Calculated properties

At the PBEsol on r2SCAN geometries level, dissolved Sn in Ni2Si (space group Pnma) (rich limits set by the pure elements or spontaneous vacancies, ignoring other compounds) (remark: the same calculation in r2SCAN missed its lab check; this route is in doubt) shows an activation energy for Ni-vacancy-mediated diffusion at equilibrium under Ni-rich conditions, referenced to the most stable site of 5.71 eV and an equilibrium Ea for Ni-vacancy-assisted diffusion from the ground-state site, Si-rich of 1.96 eV.

According to RPBE on r2SCAN geometries, solute Cd atoms in Ni2Al3 (space group P-3m1) (chemical potentials bounded by the elemental phases or spontaneous vacancy formation, competing compounds not considered) (remark: the same calculation in r2SCAN missed its lab check; this route is in doubt) has an activation energy for Ni-vacancy-mediated diffusion at equilibrium under Ni-rich conditions, referenced to the most stable site of 5.90 eV, an equilibrium Ea for Al-vacancy-assisted diffusion from the ground-state site, Ni-rich of 2.43 eV, an equilibrium Ea for Ni-vacancy-assisted diffusion from the ground-state site, Al-rich of 2.31 eV and an activation energy for Al-vacancy-mediated diffusion at equilibrium under Al-rich conditions, referenced to the most stable site of 3.80 eV.